First-principles data

Within PET-OMat, harmonic, on a structure that the potential relaxed and DFT didn't, Co3VY (Pmmn) is found to have a minimum optical mode frequency at Γ from a machine-learning force field (MLFF, imaginary modes negative) of 30 cm⁻¹, a MLIP highest zone-center phonon frequency without the non-analytical correction of 296 cm⁻¹, a lowest phonon frequency at cell-doubling wavevectors from a machine-learning potential (negative if imaginary) of 14 cm⁻¹, a largest imaginary phonon frequency from a machine-learning potential (given as negative, 0 if none) of 0 cm⁻¹, a highest phonon frequency from a machine-learned interatomic potential of 313 cm⁻¹ and a mean phonon frequency ⟨ω⟩ (MLIP) of 170 cm⁻¹.

Nb5Si2 (P4/mbm) was studied in PET-MAD, harmonic, on a structure that the potential relaxed and DFT didn't, where its minimum optical mode frequency at Γ from a machine-learning force field (MLFF, imaginary modes negative) equals 38 cm⁻¹, its MLIP highest zone-center phonon frequency without the non-analytical correction equals 452 cm⁻¹, its lowest phonon frequency at cell-doubling wavevectors from a machine-learning potential (negative if imaginary) equals 16 cm⁻¹, its largest imaginary phonon frequency from a machine-learning potential (given as negative, 0 if none) equals 0 cm⁻¹, its highest phonon frequency from a machine-learned interatomic potential equals 453 cm⁻¹ and its mean phonon frequency ⟨ω⟩ (MLIP) equals 217 cm⁻¹.

Ca3Se5Si (P21/m) was studied in PET-MAD, harmonic, on a structure that the potential relaxed and DFT didn't, where its minimum optical mode frequency at Γ from a machine-learning force field (MLFF, imaginary modes negative) equals 28 cm⁻¹, its MLIP highest zone-center phonon frequency without the non-analytical correction equals 462 cm⁻¹, its lowest phonon frequency at cell-doubling wavevectors from a machine-learning potential (negative if imaginary) equals 21 cm⁻¹, its largest imaginary phonon frequency from a machine-learning potential (given as negative, 0 if none) equals 0 cm⁻¹, its highest phonon frequency from a machine-learned interatomic potential equals 466 cm⁻¹ and its mean phonon frequency ⟨ω⟩ (MLIP) equals 170 cm⁻¹.

O5Y2Zn2 (Pnma) was studied in PET-MAD, harmonic, on a structure that the potential relaxed and DFT didn't, where its minimum optical mode frequency at Γ from a machine-learning force field (MLFF, imaginary modes negative) equals 65 cm⁻¹, its MLIP highest zone-center phonon frequency without the non-analytical correction equals 734 cm⁻¹, its lowest phonon frequency at cell-doubling wavevectors from a machine-learning potential (negative if imaginary) equals 41 cm⁻¹, its largest imaginary phonon frequency from a machine-learning potential (given as negative, 0 if none) equals 0 cm⁻¹, its highest phonon frequency from a machine-learned interatomic potential equals 747 cm⁻¹ and its mean phonon frequency ⟨ω⟩ (MLIP) equals 313 cm⁻¹.